rVV10 run on ordered Sn0.25Si0.75(1 0 0) slab [Pmn21], 6.0 Å thick hydrogen-passivated film finished: ionization energy = 4.92 eV
DFT (PBE) run on FeNi3(1 0 0) slab [Pmmn], 8.1 Å thin film finished: surface energy = 1.98 J/m2